monoclinic Y2O3 (C2/m), +3% biaxial strain in the (010) plane by HSE => calculated band-gap energy 5.44 eV [expt.: unstrained Y2O3 (Ia-3): band gap 5.6 eV (approximate)]
B6PAs3Sb2 (P3m1, no. 156) by HSE => calculated band-gap energy 1.01 eV
BaGa4O7 (Pmn21) by HSE => calculated band-gap energy 4.65 eV
CaO2 (I4/mmm, no. 139) by HSE12 => calculated band-gap energy 5.62 eV
YAuAg (I4mm, no. 107) by GGA-PBEsol => calculated band-gap energy 0.00 eV
Cd3Hg2ZnS6 (P3m1) by HSE => calculated band-gap energy 1.29 eV
BaCaPBr (R-3m) by GGA-PBEsol => calculated band-gap energy 2.01 eV
Mn2Ga3 (P-3m1, no. 164), -1.2% (0001) biaxial strain by PBEsol+DMFT => calculated band-gap energy 0.00 eV